compound & space group & theory & result \\
\hline
tetragonal Mo$_{4}$Ga$_{20}$Te & #87 & r²SCAN & Mo 4d partial density of states at the Fermi level per eV per Mo atom 0.56; Ga 4s partial density of states at the Fermi level per eV per Ga atom 0.033; Ga 4p partial density of states at the Fermi level per eV per Ga atom 0.20; Te 5s partial density of states at the Fermi level per eV per Te atom 0.013; Te 5p partial density of states at the Fermi level per eV per Te atom 0.24 \\
cubic ScRhCuGa & #216 & r²SCAN & Sc 3d partial density of states at the Fermi level per eV per Sc atom 0.60; Rh 4d partial density of states at the Fermi level per eV per Rh atom 0.58; Cu 3d partial density of states at the Fermi level per eV per Cu atom 0.15; Ga 4s partial density of states at the Fermi level per eV per Ga atom 0.053; Ga 4p partial density of states at the Fermi level per eV per Ga atom 0.51 \\
tetragonal TaNb$_{2}$Mn & #123 & r²SCAN & Ta 5d partial density of states at the Fermi level per eV per Ta atom 0.80; Nb 4d partial density of states at the Fermi level per eV per Nb atom 0.89; Mn 3d partial density of states at the Fermi level per eV per Mn atom 0.97 \\
Hf2ZrZn & P2/m & r²SCAN & Hf 5d partial density of states at the Fermi level per eV per Hf atom 0.50; Zr 4d partial density of states at the Fermi level per eV per Zr atom 0.78; Zn 3d partial density of states at the Fermi level per eV per Zn atom 0.010 \\
orthorhombic Y$_{5}$Fe$_{2}$Ag$_{2}$ & #64 & r²SCAN & Y 4d partial density of states at the Fermi level per eV per Y atom 1.02; Fe 3d partial density of states at the Fermi level per eV per Fe atom 0.83; Ag 4d partial density of states at the Fermi level per eV per Ag atom 0.042 \\
rhombohedral Na$_{4}$MnPu$_{3}$S$_{8}$ & #166 & r²SCAN & Mn 3d partial density of states at the Fermi level per eV per Mn atom 0.005; Pu 6d partial density of states at the Fermi level per eV per Pu atom 0.032; Pu 5f partial density of states at the Fermi level per eV per Pu atom 2.53; S 3p partial density of states at the Fermi level per eV per S atom 0.027 \\
cubic BaSrAgZn & #216 & r²SCAN & Ba 5d partial density of states at the Fermi level per eV per Ba atom 1.09; Sr 4d partial density of states at the Fermi level per eV per Sr atom 1.05; Ag 4d partial density of states at the Fermi level per eV per Ag atom 0.047; Zn 3d partial density of states at the Fermi level per eV per Zn atom 0.006 \\
rhombohedral Zr$_{2}$RuZn$_{3}$ & #166 & r²SCAN & Zr 4d partial density of states at the Fermi level per eV per Zr atom 0.97; Ru 4d partial density of states at the Fermi level per eV per Ru atom 0.57; Zn 3d partial density of states at the Fermi level per eV per Zn atom 0.017 \\
monoclinic Ti$_{4}$W$_{2}$C$_{3}$P$_{3}$ & #15 & r²SCAN & Ti 3d partial density of states at the Fermi level per eV per Ti atom 0.54; W 5d partial density of states at the Fermi level per eV per W atom 0.52; C 2p partial density of states at the Fermi level per eV per C atom 0.061; P 3p partial density of states at the Fermi level per eV per P atom 0.078 \\
UCu4Au & F-43m & r²SCAN & U 6d partial density of states at the Fermi level per eV per U atom 0.41; U 5f partial density of states at the Fermi level per eV per U atom 2.04; Cu 3d partial density of states at the Fermi level per eV per Cu atom 0.10; Au 5d partial density of states at the Fermi level per eV per Au atom 0.044 \\
La2Pt3AuSb4 & P-4m2 & r²SCAN & La 5d partial density of states at the Fermi level per eV per La atom 0.31; La 4f partial density of states at the Fermi level per eV per La atom 0.11; Pt 5d partial density of states at the Fermi level per eV per Pt atom 0.17; Au 5d partial density of states at the Fermi level per eV per Au atom 0.071; Sb 5s partial density of states at the Fermi level per eV per Sb atom 0.028; Sb 5p partial density of states at the Fermi level per eV per Sb atom 0.23 \\
cubic GdYbCd$_{2}$ & #225 & r²SCAN & Gd 5d partial density of states at the Fermi level per eV per Gd atom 0.85; Gd 4f partial density of states at the Fermi level per eV per Gd atom 0.038; Yb 5d partial density of states at the Fermi level per eV per Yb atom 0.49; Yb 4f partial density of states at the Fermi level per eV per Yb atom 1.12; Cd 4d partial density of states at the Fermi level per eV per Cd atom 0.009 \\
orthorhombic Yb$_{3}$Rh$_{3}$Ga$_{8}$ & #71 & r²SCAN & Yb 5d partial density of states at the Fermi level per eV per Yb atom 0.34; Yb 4f partial density of states at the Fermi level per eV per Yb atom 1.51; Rh 4d partial density of states at the Fermi level per eV per Rh atom 0.55; Ga 4s partial density of states at the Fermi level per eV per Ga atom 0.036; Ga 4p partial density of states at the Fermi level per eV per Ga atom 0.28 \\
monoclinic LaYCo$_{2}$Si$_{4}$ & #6 & r²SCAN & La 5d partial density of states at the Fermi level per eV per La atom 0.48; La 4f partial density of states at the Fermi level per eV per La atom 0.080; Y 4d partial density of states at the Fermi level per eV per Y atom 0.45; Co 3d partial density of states at the Fermi level per eV per Co atom 0.55; Si 3p partial density of states at the Fermi level per eV per Si atom 0.19 \\
V5IrPt4 & P4/mmm & r²SCAN & V 3d partial density of states at the Fermi level per eV per V atom 0.93; Ir 5d partial density of states at the Fermi level per eV per Ir atom 0.37; Pt 5d partial density of states at the Fermi level per eV per Pt atom 0.19 \\
Gd6NiTe2 & P-62m & r²SCAN+rVV10 & Gd 5d partial density of states at the Fermi level per eV per Gd atom 0.73; Gd 4f partial density of states at the Fermi level per eV per Gd atom 0.040; Ni 3d partial density of states at the Fermi level per eV per Ni atom 0.40; Te 5s partial density of states at the Fermi level per eV per Te atom 0.016; Te 5p partial density of states at the Fermi level per eV per Te atom 0.079 \\
Ti4SiN3 & P63/mmc & r²SCAN & Ti 3d partial density of states at the Fermi level per eV per Ti atom 0.71; Si 3p partial density of states at the Fermi level per eV per Si atom 0.24; N 2p partial density of states at the Fermi level per eV per N atom 0.11 \\
rhombohedral NiCr$_{7}$O$_{12}$ & #161 & r²SCAN+U & Ni 3d partial density of states at the Fermi level per eV per Ni atom 0.26; Cr 3d partial density of states at the Fermi level per eV per Cr atom 0.37; O 2p partial density of states at the Fermi level per eV per O atom 0.18 \\
orthorhombic CuGaTiSe$_{3}$ & #63 & r²SCAN & Ga 4s partial density of states at the Fermi level per eV per Ga atom 0.005; Ga 4p partial density of states at the Fermi level per eV per Ga atom 0.008; Cu 3d partial density of states at the Fermi level per eV per Cu atom 0.024; Ti 3d partial density of states at the Fermi level per eV per Ti atom 0.30; Se 4p partial density of states at the Fermi level per eV per Se atom 0.030 \\
tetragonal Ti$_{2}$MnAl & #123 & r²SCAN & Ti 3d partial density of states at the Fermi level per eV per Ti atom 0.50; Mn 3d partial density of states at the Fermi level per eV per Mn atom 0.13; Al 3p partial density of states at the Fermi level per eV per Al atom 0.046 \\
RhTiRuSe4 & Cm & r²SCAN & Rh 4d partial density of states at the Fermi level per eV per Rh atom 0.82; Ti 3d partial density of states at the Fermi level per eV per Ti atom 1.21; Ru 4d partial density of states at the Fermi level per eV per Ru atom 0.84; Se 4p partial density of states at the Fermi level per eV per Se atom 0.20 \\
BaY(BO3)2 & C2/c & r²SCAN & Ba 5d partial density of states at the Fermi level per eV per Ba atom 0.037; Y 4d partial density of states at the Fermi level per eV per Y atom 0.059; B 2p partial density of states at the Fermi level per eV per B atom 0.004; O 2p partial density of states at the Fermi level per eV per O atom 0.39 \\
Na3CmF8 & I4/mmm & r²SCAN & Cm-6d N(E$_{F}$) in states per eV per Cm atom 0.002; Cm-5f N(E$_{F}$) in states per eV per Cm atom 2.02; F 2p partial density of states at the Fermi level per eV per F atom 0.38 \\
orthorhombic La$_{3}$Fe$_{3}$Ga & #63 & r²SCAN & La 5d partial density of states at the Fermi level per eV per La atom 0.53; La 4f partial density of states at the Fermi level per eV per La atom 0.071; Fe 3d partial density of states at the Fermi level per eV per Fe atom 0.69; Ga 4s partial density of states at the Fermi level per eV per Ga atom 0.017; Ga 4p partial density of states at the Fermi level per eV per Ga atom 0.31 \\
rhombohedral Sc$_{4}$ZrAl$_{2}$ & #166 & r²SCAN & Sc 3d partial density of states at the Fermi level per eV per Sc atom 1.09; Zr 4d partial density of states at the Fermi level per eV per Zr atom 1.00; Al 3p partial density of states at the Fermi level per eV per Al atom 0.21 \\
tetragonal MnFeNi$_{6}$ & #123 & r²SCAN & Mn 3d partial density of states at the Fermi level per eV per Mn atom 0.13; Fe 3d partial density of states at the Fermi level per eV per Fe atom 0.13; Ni 3d partial density of states at the Fermi level per eV per Ni atom 0.41 \\
tetragonal SrIr$_{2}$Zn$_{2}$B & #123 & r²SCAN & Sr 4d partial density of states at the Fermi level per eV per Sr atom 0.73; Ir 5d partial density of states at the Fermi level per eV per Ir atom 0.23; Zn 3d partial density of states at the Fermi level per eV per Zn atom 0.009; B 2p partial density of states at the Fermi level per eV per B atom 0.19 \\
orthorhombic Pd$_{8}$Ga$_{2}$Ge & #71 & r²SCAN & Pd 4d partial density of states at the Fermi level per eV per Pd atom 0.28; Ga 4s partial density of states at the Fermi level per eV per Ga atom 0.10; Ga 4p partial density of states at the Fermi level per eV per Ga atom 0.30; Ge 4s partial density of states at the Fermi level per eV per Ge atom 0.098; Ge 4p partial density of states at the Fermi level per eV per Ge atom 0.40 \\
monoclinic Sc$_{2}$Pd$_{3}$Zn$_{4}$ & #12 & r²SCAN & Sc 3d partial density of states at the Fermi level per eV per Sc atom 0.53; Pd 4d partial density of states at the Fermi level per eV per Pd atom 0.13; Zn 3d partial density of states at the Fermi level per eV per Zn atom 0.005 \\
monoclinic La$_{2}$In$_{3}$SnTe$_{6}$ & #12 & r²SCAN+rVV10 & Te 5s partial density of states at the Fermi level per eV per Te atom 0.017; Te 5p partial density of states at the Fermi level per eV per Te atom 0.29 \\
rhombohedral Sc$_{4}$PdPt$_{2}$Au & #166 & r²SCAN & Sc 3d partial density of states at the Fermi level per eV per Sc atom 0.56; Pd 4d partial density of states at the Fermi level per eV per Pd atom 0.22; Pt 5d partial density of states at the Fermi level per eV per Pt atom 0.18; Au 5d partial density of states at the Fermi level per eV per Au atom 0.089 \\
monoclinic Y$_{6}$BiAs$_{2}$Se$_{3}$ & #12 & r²SCAN+rVV10 & Y 4d partial density of states at the Fermi level per eV per Y atom 0.57; Bi 6s partial density of states at the Fermi level per eV per Bi atom 0.005; Bi 6p partial density of states at the Fermi level per eV per Bi atom 0.14; As 4s partial density of states at the Fermi level per eV per As atom 0.003; As 4p partial density of states at the Fermi level per eV per As atom 0.057; Se 4p partial density of states at the Fermi level per eV per Se atom 0.070 \\